Computed values

At the r2SCAN meta-GGA level, Cs₃KRb₂O₆ (Imm2) (biaxial ε_∥ = -1.2%, (001) plane) shows a harmonic average of the effective mass of holes over crystal directions of 2.006 mₑ, an E_strained − E_unstrained of 1.444 meV atom⁻¹ and an average in-plane stress (tensile positive) of -0.653 GPa.